Simulation summary

r²SCAN+rVV10 run on BaTb2O4 [Pnma] finished: shear modulus G = 64 GPa, elastic modulus (E) = 164 GPa
r²SCAN run on ScPdP [Pnma] finished: shear modulus G = 75 GPa, elastic modulus (E) = 193 GPa